Computed values

| formula | system | theory | remark | most-stable-site segregation energy, bulk CoSi₂ same-site reference, negative when bound [eV] |
|---|---|---|---|---|
| Cl substituting for Co at the Σ5 (310)[001] symmetric tilt grain boundary in fluorite CoSi2 | 1.12 solute atoms per nm² | r2SCAN meta-GGA | not checked against measurements; a lower structure may exist | -0.60 |